Computed values

rhombohedral Ga₂Fe₂V₃ (space group R3̄m)
functional: r²SCAN
shear modulus: 71.2 GPa
Young's modulus: 180 GPa
Poisson ratio: 0.26
density: 7.44 g/cm³
hydrostatic bulk modulus: 128 GPa
universal anisotropy index: 2.2

cubic CuTeSe (space group P2₁3)
functional: r²SCAN
shear modulus: 23.0 GPa
Young's modulus: 61.3 GPa
Poisson ratio: 0.34
density: 6.87 g/cm³
hydrostatic bulk modulus: 62.1 GPa
universal anisotropy index: 0.54

Ca4MgSi2N6 (space group Fddd)
functional: r²SCAN
shear modulus: 54.5 GPa
Young's modulus: 140 GPa
Poisson ratio: 0.28
density: 3.08 g/cm³
hydrostatic bulk modulus: 106 GPa
universal anisotropy index: 1.1

rhombohedral GaZnPtSr (space group R3m)
functional: r²SCAN
shear modulus: 27.8 GPa
Young's modulus: 73.4 GPa
Poisson ratio: 0.32
density: 7.65 g/cm³
hydrostatic bulk modulus: 63.7 GPa
universal anisotropy index: 1.8

Y4AuTe2Se (space group P2/m)
functional: r2SCAN+rVV10
shear modulus: 33.9 GPa
Young's modulus: 87.1 GPa
Poisson ratio: 0.29
density: 6.80 g/cm³
hydrostatic bulk modulus: 67.8 GPa
universal anisotropy index: 1.6

monoclinic Mo₂V₇ (space group C2/m)
functional: r²SCAN
shear modulus: 39.7 GPa
Young's modulus: 112 GPa
Poisson ratio: 0.41
density: 7.36 g/cm³
hydrostatic bulk modulus: 198 GPa
universal anisotropy index: 2.6

SrUO4 (space group R-3m)
functional: r²SCAN
shear modulus: 55.4 GPa
Young's modulus: 148 GPa
Poisson ratio: 0.33
density: 7.86 g/cm³
hydrostatic bulk modulus: 147 GPa
universal anisotropy index: 1.5

cubic RhSr₂ (space group Fm3̄m)
functional: r²SCAN
shear modulus: 12.1 GPa
Young's modulus: 32.5 GPa
Poisson ratio: 0.34
density: 4.78 g/cm³
hydrostatic bulk modulus: 33.5 GPa
universal anisotropy index: 7.0

Sc9MgHf2 (space group P4/mmm)
functional: r²SCAN
shear modulus: 31.3 GPa
Young's modulus: 80.0 GPa
Poisson ratio: 0.28
density: 4.50 g/cm³
hydrostatic bulk modulus: 59.5 GPa
universal anisotropy index: 1.4

hexagonal Mn₆ScSi₆ (space group P6/mmm)
functional: r²SCAN
shear modulus: 127 GPa
Young's modulus: 303 GPa
Poisson ratio: 0.19
density: 5.35 g/cm³
hydrostatic bulk modulus: 163 GPa
universal anisotropy index: 0.08

orthorhombic Pb₂Cu₃O₁₄N₂Se₂ (space group Cmc2₁)
functional: r2SCAN+rVV10
shear modulus: 16.9 GPa
Young's modulus: 45.4 GPa
Poisson ratio: 0.34
density: 5.03 g/cm³
hydrostatic bulk modulus: 44.7 GPa
universal anisotropy index: 0.88

Zr3Ru2Ga4 (space group C2/m)
functional: r²SCAN
shear modulus: 53.0 GPa
Young's modulus: 141 GPa
Poisson ratio: 0.33
density: 7.96 g/cm³
hydrostatic bulk modulus: 130 GPa
universal anisotropy index: 1.6